Crystal; Symmetry; System; Method; Average isomer shift relative to CaSnO3 or SnO2 [mm/s]
AgSn2SbSe4; P2/m; 119Sn Mössbauer spectrum; r2SCAN+rVV10; 3.56
Ca2RhSn2; C2/m; 119Sn Mössbauer spectrum; r2SCAN meta-GGA; 1.90
Nb12AlSn3; Pmmm; 119Sn Mössbauer spectrum; r2SCAN meta-GGA; 1.41
BaAgSn3; I4mm; 119Sn Mössbauer spectrum; r2SCAN meta-GGA; 2.29
HfTi12Sn3; Pmmm; 119Sn Mössbauer spectrum; r2SCAN meta-GGA; 1.52
CePt2Sn2; P4/nmm; 119Sn Mössbauer spectrum; r2SCAN meta-GGA; 1.56
Cs2ZnSn3Se8; P2_12_12_1; 119Sn Mössbauer spectrum; r2SCAN+rVV10; 1.59
Sr3Au4Sn4; Immm; 119Sn Mössbauer spectrum; r2SCAN meta-GGA; 2.07
Hf2Ti4Sn3C3; C2/c; 119Sn Mössbauer spectrum; r2SCAN meta-GGA; 2.02
Na2Sn3F8; P1; 119Sn Mössbauer spectrum; r2SCAN meta-GGA; 3.31
Ba2RhPt3Sn4; P-4m2; 119Sn Mössbauer spectrum; r2SCAN meta-GGA; 1.80
CaLaSn4; Cmcm; 119Sn Mössbauer spectrum; r2SCAN meta-GGA; 2.35
Sn2P5O15; Pc; 119Sn Mössbauer spectrum; r2SCAN meta-GGA; 2.86
Sr2Au4Sn3Sb; P-4m2; 119Sn Mössbauer spectrum; r2SCAN meta-GGA; 2.04
AuSn2; Pbca; 119Sn Mössbauer spectrum; r2SCAN meta-GGA; 2.35
Sn3B3O7F; Pna2_1; 119Sn Mössbauer spectrum; r2SCAN meta-GGA; 3.12
La6Sn3N2; I4/mmm; 119Sn Mössbauer spectrum; r2SCAN meta-GGA; 1.87
Ca2Pt2AlSn3; Cm; 119Sn Mössbauer spectrum; r2SCAN meta-GGA; 1.87
La3Pd2Sn4; C2/m; 119Sn Mössbauer spectrum; r2SCAN meta-GGA; 1.94
TbNb6Sn6; P6/mmm; 119Sn Mössbauer spectrum; r2SCAN meta-GGA; 1.80
Sr4ZnSn8; Pmm2; 119Sn Mössbauer spectrum; r2SCAN meta-GGA; 2.25
Tm3Cu4Sn4; Immm; 119Sn Mössbauer spectrum; r2SCAN meta-GGA; 1.65
Lu6Ni2Sn; Immm; 119Sn Mössbauer spectrum; r2SCAN meta-GGA; 1.75
LaIrPdSn2; P2_1/m; 119Sn Mössbauer spectrum; r2SCAN meta-GGA; 1.63
BaIn2Sn2; I4/mmm; 119Sn Mössbauer spectrum; r2SCAN meta-GGA; 2.41
Sr2Pt4Sn3Ge; P-4m2; 119Sn Mössbauer spectrum; r2SCAN meta-GGA; 1.69
Sr2MgAu4Sn3; P-4m2; 119Sn Mössbauer spectrum; r2SCAN meta-GGA; 1.84
RhPd2Sn4; R-3m; 119Sn Mössbauer spectrum; r2SCAN meta-GGA; 2.03
La6MnSn2S14; P3; 119Sn Mössbauer spectrum; r2SCAN meta-GGA; 1.32
Ca2Cu3AgSn4; P-4m2; 119Sn Mössbauer spectrum; r2SCAN meta-GGA; 1.93
Ca4Ni4Sn3; Cmcm; 119Sn Mössbauer spectrum; r2SCAN meta-GGA; 1.68
Ba2AgGa4Sn3; P-4m2; 119Sn Mössbauer spectrum; r2SCAN meta-GGA; 2.04